DFT results

## tungsten disulfide, free-standing 2D crystal, two monolayers in the same orientation, sulfur above sulfur
r2SCAN+rVV10 results
ionisation energy: 5.71 eV

## tin disulfide, free-standing 2D crystal, parallel bilayer, S-on-Sn stacking
optB88-vdW results
electron affinity: 5.69 eV

## chalcopyrite magnesium germanium arsenide
PBE results
formation enthalpy: -0.27 eV per atom

## YScAlN3 [P2/c, monoclinic], 2/2 superlattice
PBEsol results
crystallographic density D_x: 4.960 g/cc
average nearest-neighbor distance: 2.170 Å
lattice parameter a: 7.753 Å
b-axis length: 6.338 Å
lattice parameter c: 5.529 Å
angle β between the conventional lattice vectors a and c: 90.45 degrees

## CsVBr3 [P6_3/mmc, hexagonal]
r2SCAN+rVV10 results
remark: not the ground state
theoretical VBM–CBM gap: 1.67 eV

## nickel
PBE results
magnetic moment: 0.62 μ_B/atom
measured: saturation moment per atom = 0.6 μB (fcc)

## ordered TiTa0.5Nb0.5Ru2 [P4/mmm, tetragonal], 1/1 superlattice
PBE results
formation enthalpy: -0.51 eV per atom

## Sc2SeTe2, free-standing 2D crystal
PW91 results
remark: doubtful
electron affinity: 4.79 eV

## wurtzite aluminum phosphide
r2SCAN results
theoretical VBM–CBM gap: 2.30 eV
measured: AlP (F-43m): band gap = 2.42 eV (298 K)

## HfMoN2 [P-3m1, trigonal]
LDA results
density of states within about 0.4 eV of the Fermi energy: 0.345 states/eV per atom

## NbWMo2C2Si2 [P3m1, trigonal], 1/1 superlattice
PET-OMat-S (machine-learned potential) results
K_0: 237 GPa

## HfZrSiGeO8 [I-4], 1 + 1 superlattice
r2SCAN results
remark: doubtful
harmonic mean of the directional hole effective masses: 1.505 m_e